First-principles data

Within LAK on r2SCAN geometries, an O atom (neighbours Zn at 1.97 Å (which has 4 O), Ga at 1.99 Å (3 O), In at 2.11 Å (6 O), In at 2.43 Å (6 O); 3.01 Å from the defect) at an O vacancy (charge +1; the missing O was bonded to 3 Ga; nearest metals Ga at 1.7 Å, Ga at 2.7 Å, Ga at 3.2 Å, Zn at 3.3 Å and Zn at 3.4 Å) in amorphous In-Ga-Zn-O (In:Ga:Zn = 1:2:1) (remark: a learned potential made the glass; this form is never the stable one in HSE06) is found to have a spin-up minus spin-down s-electron count in the atomic PAW sphere of 0.010 electrons and a p-electron spin moment of the atom within its PAW sphere of 0.048 electrons.

Within LAK on r2SCAN geometries, an In atom (neighbours O at 2.13, 2.16, 2.18, 2.20, 2.24 and 2.42 Å; nearest metal Zn at 3.27 Å; 3.95 Å from the defect) at an O vacancy holding one H (charge 0; as H on metal; the missing O was bonded to 2 In and 1 Ga; nearest metals Ga at 1.7 Å, In at 2.6 Å, Ga at 2.9 Å, Zn at 3.2 Å and Ga at 3.5 Å) in low-density non-crystalline InGaZnO<sub>4</sub> (mass density 5.53 g/cm³) (remark: a learned potential made the glass; it may ionize in a larger cell; this form is never the stable one in HSE06) is found to have a spin-up minus spin-down s-electron count in the atomic PAW sphere of 0.005 electrons, a p-electron spin moment of the atom within its PAW sphere of 0.001 electrons and a spin-up minus spin-down d occupation in the atom's PAW sphere of 0.000 electrons.

An In atom (neighbours O at 2.12, 2.13, 2.13, 2.16 and 2.18 Å; nearest metal Zn at 3.13 Å; 4.85 Å from the defect) at an O vacancy (charge +1; the missing O was bonded to 3 In and 1 Zn; nearest metals Zn at 1.9 Å, In at 2.1 Å, In at 2.6 Å, In at 2.6 Å and In at 3.2 Å) in amorphous In-Ga-Zn-O (In:Ga:Zn = 2:1:3) was studied in LAK on r2SCAN geometries (remark: a learned potential made the glass; it may ionize in a larger cell; this form is never the stable one in HSE06), where its spin-up minus spin-down s-electron count in the atomic PAW sphere equals 0.002 electrons, its p-electron spin moment of the atom within its PAW sphere equals 0.002 electrons and its spin-up minus spin-down d occupation in the atom's PAW sphere equals 0.001 electrons.

A Ga atom (neighbours O at 1.89, 1.89 and 1.89 Å; nearest metal Ga at 3.03 Å; 2.33 Å from the defect) with the most spin in its sphere at an O vacancy holding one H (charge 0; as H on metal; the missing O was bonded to 3 Ga; nearest metals Ga at 1.6 Å, Ga at 1.9 Å, Ga at 2.3 Å, Ga at 3.4 Å and Ga at 3.6 Å) in amorphous ternary oxide containing indium and gallium in a mole ratio of 1 to 5 was studied in HSE06 on r2SCAN geometries (remark: a learned potential made the glass; this form is never the stable one in HSE06), where its spin-up minus spin-down s-electron count in the atomic PAW sphere equals 0.168 electrons, its p-electron spin moment of the atom within its PAW sphere equals 0.128 electrons and its spin-up minus spin-down d occupation in the atom's PAW sphere equals 0.006 electrons.

A Ga atom (neighbours O at 1.87, 1.95 and 1.97 Å; H at 1.77 Å; nearest metal Zn at 2.71 Å; 1.63 Å from the defect) with the most spin in its sphere at an O vacancy holding one H (charge 0; as H on metal; the missing O was bonded to 1 Ga and 3 Zn; nearest metals Ga at 1.6 Å, Zn at 2.0 Å, Zn at 2.1 Å, Zn at 2.8 Å and Ga at 3.2 Å) in amorphous Ga-Zn oxide (Ga:Zn = 1:5) was studied in r²SCAN (remark: a learned potential made the glass; this form is never the stable one in HSE06), where its spin-up minus spin-down s-electron count in the atomic PAW sphere equals 0.061 electrons, its p-electron spin moment of the atom within its PAW sphere equals 0.070 electrons and its spin-up minus spin-down d occupation in the atom's PAW sphere equals 0.013 electrons.

Within HSE06 on r2SCAN geometries, an In atom (neighbours O at 2.05, 2.07, 2.11 and 2.12 Å; nearest metal Zn at 2.95 Å; 2.16 Å from the defect) at an O vacancy (charge +1; the missing O was bonded to 3 In; nearest metals In at 2.1 Å, In at 2.2 Å, In at 2.6 Å, In at 3.3 Å and Zn at 3.5 Å) in amorphous In-Ga-Zn-O (In:Ga:Zn = 2:1:2) (remark: a learned potential made the glass; this form is never the stable one in HSE06) is found to have a spin-up minus spin-down s-electron count in the atomic PAW sphere of 0.016 electrons, a p-electron spin moment of the atom within its PAW sphere of 0.009 electrons and a spin-up minus spin-down d occupation in the atom's PAW sphere of 0.005 electrons.

A Zn atom (neighbours O at 1.93, 2.01 and 2.02 Å; H at 1.68 and 1.99 Å; nearest metal Zn at 2.65 Å; 1.68 Å from the defect) at an O vacancy holding two H (charge +1; as two H on metals; the missing O was bonded to 1 In and 3 Zn; nearest metals Zn at 1.8 Å, Zn at 1.9 Å, Zn at 2.1 Å, In at 2.6 Å and Ga at 3.2 Å) in amorphous In-Ga-Zn oxide (In:Ga:Zn = 1:1:4) was studied in LAK on r2SCAN geometries (remark: a learned potential made the glass; this form is never the stable one in HSE06), where its spin-up minus spin-down s-electron count in the atomic PAW sphere equals 0.000 electrons, its p-electron spin moment of the atom within its PAW sphere equals 0.010 electrons and its spin-up minus spin-down d occupation in the atom's PAW sphere equals 0.047 electrons.

Within HSE06 on r2SCAN geometries, a Ga atom (neighbours O at 1.81, 1.85, 1.88 and 1.94 Å; nearest metal Zn at 2.82 Å; 2.52 Å from the defect) at interstitial H (charge 0; as H on metal; nearest metals Zn at 1.8 Å, Zn at 1.8 Å, Ga at 2.5 Å, Zn at 2.9 Å and Zn at 3.0 Å) in amorphous In-Ga-Zn oxide (In:Ga:Zn = 1:1:2) (remark: a learned potential made the glass; the structure isn't a minimum in HSE06; this form is never the stable one in HSE06) is found to have a spin-up minus spin-down s-electron count in the atomic PAW sphere of -0.003 electrons, a p-electron spin moment of the atom within its PAW sphere of -0.005 electrons and a spin-up minus spin-down d occupation in the atom's PAW sphere of -0.001 electrons.

Within LAK on r2SCAN geometries, an O atom (neighbours Ga at 1.89 Å (which has 3 O), Zn at 1.95 Å (4 O), Zn at 1.98 Å (3 O), Zn at 2.24 Å (5 O); 2.9 Å from the defect) at an O vacancy (charge +1; the missing O was bonded to 2 Ga and 2 Zn; nearest metals Ga at 1.8 Å, Zn at 2.2 Å, Zn at 2.4 Å, Ga at 3.0 Å and Zn at 3.1 Å) in amorphous In-Ga-Zn-O (In:Ga:Zn = 1:3:6) (remark: a learned potential made the glass; it may ionize in a larger cell; this form is never the stable one in HSE06) is found to have a spin-up minus spin-down s-electron count in the atomic PAW sphere of 0.009 electrons and a p-electron spin moment of the atom within its PAW sphere of 0.067 electrons.

Within LAK on r2SCAN geometries, a Ga atom (neighbours O at 1.84, 1.86, 1.94 and 2.13 Å; nearest metal Zn at 2.52 Å; 2.67 Å from the defect) at an O vacancy holding one H (charge 0; as H on metal; the missing O was bonded to 3 Ga; nearest metals Ga at 1.5 Å, Ga at 2.0 Å, Ga at 2.7 Å, Zn at 2.8 Å and Zn at 3.4 Å) in amorphous ternary oxide containing gallium and zinc in a mole ratio of 2 to 1 (remark: a learned potential made the glass; this form is never the stable one in HSE06) is found to have a spin-up minus spin-down s-electron count in the atomic PAW sphere of 0.055 electrons, a p-electron spin moment of the atom within its PAW sphere of 0.059 electrons and a spin-up minus spin-down d occupation in the atom's PAW sphere of 0.015 electrons.

Within HSE06 on r2SCAN geometries, an In atom (neighbours O at 2.08, 2.12, 2.15, 2.20 and 2.23 Å; H at 2.22 Å; nearest metal Zn at 2.93 Å; 2.22 Å from the defect) at interstitial H (charge 0; as H on metal; nearest metals Zn at 1.7 Å, In at 2.2 Å, Zn at 2.3 Å, In at 2.6 Å and Zn at 2.9 Å) in amorphous ternary oxide containing indium and zinc in a mole ratio of 1 to 1 (remark: a learned potential made the glass; the structure isn't a minimum in HSE06; this form is never the stable one in HSE06) is found to have a spin-up minus spin-down s-electron count in the atomic PAW sphere of -0.007 electrons, a p-electron spin moment of the atom within its PAW sphere of -0.002 electrons and a spin-up minus spin-down d occupation in the atom's PAW sphere of 0.009 electrons.

Within r²SCAN, an O atom (neighbours Ga at 1.82 Å (which has 4 O), Ga at 1.97 Å (6 O), Ga at 2.01 Å (4 O); 2.64 Å from the defect) at an O vacancy (charge +1; the missing O was bonded to 3 Ga; nearest metals Ga at 1.9 Å, Ga at 2.1 Å, Ga at 2.2 Å, Zn at 2.9 Å and Ga at 3.0 Å) in amorphous ternary oxide containing gallium and zinc in a mole ratio of 5 to 1 (remark: a learned potential made the glass; it may ionize in a larger cell; this form is never the stable one in HSE06) is found to have a spin-up minus spin-down s-electron count in the atomic PAW sphere of 0.010 electrons and a p-electron spin moment of the atom within its PAW sphere of 0.043 electrons.

An In atom (neighbours O at 2.11, 2.19, 2.21, 2.25, 2.34 and 2.42 Å; nearest metal Ga at 3.03 Å; 4.7 Å from the defect) at an O vacancy (charge +1; the missing O was bonded to 2 In, 1 Ga and 1 Zn; nearest metals Ga at 1.8 Å, Zn at 2.0 Å, In at 2.5 Å, In at 3.0 Å and Ga at 3.5 Å) in amorphous In-Ga-Zn-O (In:Ga:Zn = 5:1:3) was studied in r²SCAN (remark: a learned potential made the glass; this form is never the stable one in HSE06), where its spin-up minus spin-down s-electron count in the atomic PAW sphere equals 0.001 electrons, its p-electron spin moment of the atom within its PAW sphere equals 0.000 electrons and its spin-up minus spin-down d occupation in the atom's PAW sphere equals 0.000 electrons.

A Zn atom (neighbours O at 1.86, 1.99, 2.00 and 2.03 Å; H at 1.80 Å; nearest metal Zn at 3.00 Å; 1.8 Å from the defect) at an O vacancy holding two H (charge +1; as two H on metals; the missing O was bonded to 3 In and 1 Zn; nearest metals In at 2.2 Å, In at 2.2 Å, In at 2.5 Å, Zn at 2.6 Å and In at 3.3 Å) in amorphous ternary oxide containing indium and zinc in a mole ratio of 2 to 1 was studied in r²SCAN (remark: a learned potential made the glass; the structure isn't a minimum in HSE06; this form is never the stable one in HSE06), where its spin-up minus spin-down s-electron count in the atomic PAW sphere equals -0.014 electrons, its p-electron spin moment of the atom within its PAW sphere equals -0.007 electrons and its spin-up minus spin-down d occupation in the atom's PAW sphere equals 0.095 electrons.

An O atom (neighbours Ga at 1.86 Å (which has 4 O), Ga at 1.92 Å (3 O), Ga at 1.92 Å (4 O); 2.67 Å from the defect) at an O vacancy (charge +1; the missing O was bonded to 1 In and 2 Ga; nearest metals In at 1.4 Å, Ga at 1.8 Å, Ga at 3.2 Å, Ga at 3.3 Å and Ga at 3.4 Å) in amorphous In-Ga-Zn oxide (In:Ga:Zn = 1:4:1) was studied in r²SCAN (remark: a learned potential made the glass; this form is never the stable one in HSE06), where its spin-up minus spin-down s-electron count in the atomic PAW sphere equals 0.006 electrons and its p-electron spin moment of the atom within its PAW sphere equals 0.055 electrons.

An In atom (neighbours O at 2.04, 2.05 and 2.11 Å; nearest metal Ga at 3.02 Å; 1.97 Å from the defect) at an O vacancy holding one H (charge 0; as H on metal; the missing O was bonded to 3 Ga; nearest metals Ga at 1.8 Å, In at 2.0 Å, Ga at 2.7 Å, Ga at 3.3 Å and Ga at 3.4 Å) in amorphous ternary oxide containing indium and gallium in a mole ratio of 1 to 1 was studied in LAK on r2SCAN geometries (remark: a learned potential made the glass; this form is never the stable one in HSE06), where its spin-up minus spin-down s-electron count in the atomic PAW sphere equals 0.025 electrons, its p-electron spin moment of the atom within its PAW sphere equals 0.061 electrons and its spin-up minus spin-down d occupation in the atom's PAW sphere equals 0.015 electrons.

Within r²SCAN, a Ga atom (neighbours O at 1.83, 1.86 and 1.91 Å; nearest metal Ga at 2.74 Å; 1.73 Å from the defect) with the most spin in its sphere at an O vacancy (charge +1; the missing O was bonded to 3 Ga; nearest metals Ga at 1.7 Å, Ga at 1.7 Å, Ga at 1.8 Å, Ga at 3.7 Å and Ga at 3.7 Å) in Ga<sub>2</sub>O<sub>3</sub> with an amorphous structure (remark: a learned potential made the glass; this form is never the stable one in HSE06) is found to have a spin-up minus spin-down s-electron count in the atomic PAW sphere of 0.076 electrons, a p-electron spin moment of the atom within its PAW sphere of 0.088 electrons and a spin-up minus spin-down d occupation in the atom's PAW sphere of 0.015 electrons.

An O atom (neighbours Zn at 1.90 Å (which has 3 O), Zn at 1.94 Å (4 O), Zn at 2.00 Å (4 O), In at 2.26 Å (5 O); 2.7 Å from the defect) at an O vacancy holding two H (charge +1; as two H on metals; the missing O was bonded to 4 Zn; nearest metals Zn at 1.8 Å, Zn at 1.9 Å, Zn at 2.3 Å, Zn at 2.4 Å and Zn at 3.1 Å) in amorphous ternary oxide containing indium and zinc in a mole ratio of 1 to 5 was studied in LAK on r2SCAN geometries (remark: a learned potential made the glass; the structure isn't a minimum in HSE06; this form is never the stable one in HSE06), where its spin-up minus spin-down s-electron count in the atomic PAW sphere equals 0.002 electrons and its p-electron spin moment of the atom within its PAW sphere equals 0.065 electrons.

Within LAK on r2SCAN geometries, a Ga atom (neighbours O at 1.83, 1.87 and 1.88 Å; H at 1.65 Å; nearest metal Zn at 2.83 Å; 1.65 Å from the defect) at an O vacancy holding one H (charge 0; as H on metal; the missing O was bonded to 1 Ga and 3 Zn; nearest metals Ga at 1.8 Å, Zn at 2.1 Å, Zn at 2.2 Å, Zn at 3.0 Å and Ga at 3.3 Å) in amorphous Ga-Zn oxide (Ga:Zn = 1:2) (remark: a learned potential made the glass; this form is never the stable one in HSE06) is found to have a spin-up minus spin-down s-electron count in the atomic PAW sphere of 0.004 electrons, a p-electron spin moment of the atom within its PAW sphere of 0.006 electrons and a spin-up minus spin-down d occupation in the atom's PAW sphere of 0.001 electrons.

Within HSE06 on r2SCAN geometries, a Zn atom (neighbours O at 1.97, 2.01, 2.02 and 2.03 Å; H at 1.74 Å; nearest metal Zn at 2.86 Å; 1.74 Å from the defect) at interstitial H (charge 0; as H on metal; nearest metals Zn at 1.7 Å, Zn at 1.8 Å, Zn at 2.5 Å, Zn at 2.8 Å and Zn at 2.8 Å) in amorphous ternary oxide containing indium and zinc in a mole ratio of 1 to 3 (remark: a learned potential made the glass; the structure isn't a minimum in HSE06; this form is never the stable one in HSE06) is found to have a spin-up minus spin-down s-electron count in the atomic PAW sphere of -0.012 electrons, a p-electron spin moment of the atom within its PAW sphere of 0.004 electrons and a spin-up minus spin-down d occupation in the atom's PAW sphere of 0.066 electrons.

An O atom (neighbours Zn at 2.02 Å (which has 5 O), In at 2.13 Å (5 O), In at 2.17 Å (6 O), In at 2.18 Å (6 O); 2.68 Å from the defect) at interstitial H (charge 0; as H on metal; nearest metals In at 2.0 Å, In at 2.1 Å, Zn at 3.1 Å, In at 3.2 Å and In at 3.5 Å) in amorphous ternary oxide containing indium and zinc in a mole ratio of 5 to 1 was studied in r²SCAN (remark: a learned potential made the glass; the structure isn't a minimum in HSE06; this form is never the stable one in HSE06), where its spin-up minus spin-down s-electron count in the atomic PAW sphere equals 0.001 electrons and its p-electron spin moment of the atom within its PAW sphere equals 0.053 electrons.

Within HSE06 on r2SCAN geometries, a Ga atom (neighbours O at 1.87, 1.88, 1.90 and 1.91 Å; nearest metal In at 3.14 Å; 4.4 Å from the defect) at an O vacancy (charge +1; the missing O was bonded to 4 In; nearest metals In at 2.1 Å, In at 2.2 Å, In at 2.3 Å, In at 2.7 Å and Ga at 3.6 Å) in amorphous ternary oxide containing indium and gallium in a mole ratio of 2 to 1 (remark: a learned potential made the glass; this form is never the stable one in HSE06) is found to have a spin-up minus spin-down s-electron count in the atomic PAW sphere of 0.003 electrons, a p-electron spin moment of the atom within its PAW sphere of 0.003 electrons and a spin-up minus spin-down d occupation in the atom's PAW sphere of 0.001 electrons.

A Ga atom (neighbours O at 1.81, 1.81 and 1.85 Å; nearest metal Zn at 2.62 Å; 2.45 Å from the defect) with the most spin in its sphere at an O vacancy holding one H (charge 0; as H on metal; the missing O was bonded to 3 In and 1 Ga; nearest metals In at 1.8 Å, In at 2.4 Å, Ga at 2.5 Å, In at 3.5 Å and In at 3.6 Å) in amorphous In-Ga-Zn-O (In:Ga:Zn = 2:1:1) was studied in HSE06 on r2SCAN geometries (remark: a learned potential made the glass; this form is never the stable one in HSE06), where its spin-up minus spin-down s-electron count in the atomic PAW sphere equals 0.058 electrons, its p-electron spin moment of the atom within its PAW sphere equals 0.097 electrons and its spin-up minus spin-down d occupation in the atom's PAW sphere equals 0.019 electrons.

An In atom (neighbours O at 2.15, 2.15, 2.16, 2.20, 2.21 and 2.63 Å; nearest metal Ga at 3.13 Å; 4.08 Å from the defect) at an O vacancy holding one H (charge 0; as H on metal; the missing O was bonded to 2 In and 1 Ga; nearest metals Ga at 1.6 Å, In at 2.2 Å, In at 2.7 Å, Ga at 3.1 Å and Ga at 3.4 Å) in amorphous In-Ga oxide (In:Ga = 1:2) was studied in r²SCAN (remark: a learned potential made the glass; this form is never the stable one in HSE06), where its spin-up minus spin-down s-electron count in the atomic PAW sphere equals 0.004 electrons, its p-electron spin moment of the atom within its PAW sphere equals 0.000 electrons and its spin-up minus spin-down d occupation in the atom's PAW sphere equals 0.001 electrons.

A Zn atom (neighbours O at 1.94, 1.97, 2.09 and 2.49 Å; nearest metal In at 2.92 Å; 2.02 Å from the defect) at an O vacancy (charge +1; the missing O was bonded to 1 In, 1 Ga and 1 Zn; nearest metals Ga at 1.7 Å, Zn at 2.0 Å, In at 2.5 Å, Ga at 3.1 Å and In at 3.5 Å) in amorphous In-Ga-Zn-O (In:Ga:Zn = 1:3:2) was studied in LAK on r2SCAN geometries (remark: a learned potential made the glass; this form is never the stable one in HSE06), where its spin-up minus spin-down s-electron count in the atomic PAW sphere equals 0.019 electrons, its p-electron spin moment of the atom within its PAW sphere equals 0.034 electrons and its spin-up minus spin-down d occupation in the atom's PAW sphere equals 0.014 electrons.

Within r²SCAN, a Zn atom (neighbours O at 1.90, 1.98 and 1.99 Å; nearest metal Zn at 2.91 Å; 1.93 Å from the defect) with the most spin in its sphere at an O vacancy (charge +1; the missing O was bonded to 1 Ga and 2 Zn; nearest metals Ga at 1.6 Å, Zn at 1.9 Å, Zn at 1.9 Å, Zn at 3.4 Å and Zn at 3.5 Å) in amorphous ternary oxide containing gallium and zinc in a mole ratio of 1 to 1 (remark: a learned potential made the glass; this form is never the stable one in HSE06) is found to have a spin-up minus spin-down s-electron count in the atomic PAW sphere of 0.053 electrons, a p-electron spin moment of the atom within its PAW sphere of 0.052 electrons and a spin-up minus spin-down d occupation in the atom's PAW sphere of 0.005 electrons.

An In atom (neighbours O at 2.04, 2.05, 2.07 and 2.17 Å; nearest metal Zn at 2.92 Å; 2.27 Å from the defect) at an O vacancy (charge +1; the missing O was bonded to 1 In and 2 Zn; nearest metals Zn at 1.9 Å, Zn at 1.9 Å, In at 2.3 Å, Zn at 2.8 Å and Zn at 3.1 Å) in amorphous In-Ga-Zn-O (In:Ga:Zn = 5:1:6) was studied in HSE06 on r2SCAN geometries (remark: a learned potential made the glass; it may ionize in a larger cell; this form is never the stable one in HSE06), where its spin-up minus spin-down s-electron count in the atomic PAW sphere equals 0.008 electrons, its p-electron spin moment of the atom within its PAW sphere equals 0.008 electrons and its spin-up minus spin-down d occupation in the atom's PAW sphere equals 0.005 electrons.

Within HSE06 on r2SCAN geometries, an H atom (neighbours Zn at 1.77 Å (which has 4 O), Zn at 1.81 Å (5 O), Zn at 1.94 Å (4 O); nearest O at 2.25 and 2.30 Å) with the most spin in its sphere at interstitial H (charge 0; as H on metal; nearest metals Zn at 1.8 Å, Zn at 1.8 Å, Zn at 1.9 Å, Zn at 2.8 Å and In at 3.2 Å) in amorphous ternary oxide containing indium and zinc in a mole ratio of 1 to 2 (remark: a learned potential made the glass; this form is never the stable one in HSE06) is found to have a spin-up minus spin-down s-electron count in the atomic PAW sphere of 0.221 electrons.